Computed values

tetragonal LuCoGa₅ in P4/mmm, Sn_Ga (3-fold site), 1 of 20 replaced
functional: r2SCAN
ΔE_sub: 0.81 eV